Calculated properties

Task: estimate the DFT (r2SCAN) result for Dy6Ni16Si7 (space group Fm-3m, cubic).
Answer: formation energy -0.7 eV atom⁻¹

Q: What does hybrid DFT (HSE06) give for Zn3Ga4Ge3N10 (space group P21)?
A: The formation energy is -0.4 eV atom⁻¹.